Simulation summary

In$_2$Ga$_4$Te$_3$S$_3$ (space group Cm, #8) / SCAN+rVV10 / volume: 26.8 Å³ per atom
Ta$_3$Mo$_4$ (space group I4/mmm, #139) / EAM (force field) / volume: 16.5 Å³ per atom